## La3BiSe2 (P-3m1)
HSE06 results
density of states within about 0.4 eV of the Fermi level: 0.402 states/eV per atom

## Ta6Nb2CN3 (P2/m)
rev-vdW-DF2 results
density of states within about 0.4 eV of the Fermi level: 0.406 states/eV per atom